DFT results

cubic Mg3BaO4 [Pm-3m] by LDA (remark: doubtful: the cell and its end members may not have kept one structure) => mixing energy relative to MgO and BaO in the Fm-3m structure 703.3 meV atom⁻¹